Calculated properties

compound; space group; system; experimental value; method; remark; result
RbCrSe2 (11-20) surface; P-3m1; film 7.6 angstroms in thickness; -; HSEsol; -; net magnetic moment μ 0.75 μB/atom
Sn2S3 (tin sesquisulfide); P21/m; sheet, 2-layer stack; Sn2S3 (Pnma): electron affinity = 3.56 eV (single crystal, 300 K, XPS and IPES); LDA; -; electron affinity χ 4.93 eV
L12 UTl3; -; -; ordered moment = 1.6 μB (AuCu3 type, for U, 4.2 K, neutron diffraction); MVS; -; "D(E) averaged from about 0.4 eV below to about 0.4 eV above E_F 0.476 states/eV per atom; highest spin moment of any atom 2.789 μB"
PtPd3Te8; P-3m1; Fe substituting for Pd (site 2 of 2), 1 in 9; -; r²SCAN; -; "lattice parameter along the a axis 4.042 Å; cell parameter along the c axis 21.27 Å; average distance from the impurity site to the 6 nearest atoms 2.571 Å; relative change in mean atomic volume -0.831 %"
Sr2AlO4 (0 0 1) surface; I4/mmm; film 12.4 angstroms in thickness; -; PBEsol; -; calculated band gap 0.00 eV
Sn2SSe3; Cm; sheet, 2-layer stack; -; LDA; doubtful; electron affinity χ 5.49 eV
CrIr2Rh (1 0 0) surface; I-4m2; film 5.6 angstroms in thickness; -; PBEsol; -; "D(E) averaged from about 0.2 eV below to about 0.2 eV above E_F 1.283 states/eV per atom; spin polarization near E_F 15.45 %; highest spin moment of any atom 2.787 μB"
CdZnGe2O6 (0 0 1) surface; C2/c; film 5.3 angstroms in thickness; -; HSE06; -; calculated smallest direct gap 2.585 eV
Sn4Ge4Se5Te3; Pm; sheet, 1 layer thick; -; rev-vdW-DF2; doubtful: the cells may differ in a second way, such as a distortion that only some of them made, so their differences needn't come from the stated change; energy of cleavage 0.47 J/m^2
Nb14FePt; P4/mmm; -; -; r2SCAN+rVV10; -; D(E) averaged from about 0.4 eV below to about 0.4 eV above E_F 0.811 states/eV per atom
InAl2P2Sb (11-20) surface; P3m1; film 6.1 angstroms in thickness; -; r²SCAN; -; ionization potential (IP) 5.18 eV
Sr3ScCrO6; R-3c; -; -; PBEsol+DMFT; not the ground state; "highest long-lived on-site d-electron moment in the paramagnetic (PM) phase 2.882 μB; largest instantaneous d-electron local moment 3.038 μB"
Au4GeSb3; Pm-3m; neutral Ge-on-Au antisite (next to 6 Sb), 32-atom cell, from the pure elements; -; r²SCAN; doubtful; formation energy 0.32 eV
GaAl2AsSb2 (0 1 0) surface; Cm; film 6.4 angstroms in thickness; -; WC; doubtful: it includes the strain energy of another functional's geometry; surface energy γ 0.67 J/m^2
Mg3RhCu2 (10-10) surface; P-3m1; film 3.8 angstroms in thickness; -; HSE06; doubtful; workfunction 3.44 eV
MgV2ZrO6; R3; neutral O vacancy defect (Va_O) (site 2 of 2), simulation box of 40 atoms; -; r²SCAN; -; "average nearest-neighbor outward relaxation at the defect site 0.045 Å; largest host-atom relaxation distance 0.085 Å"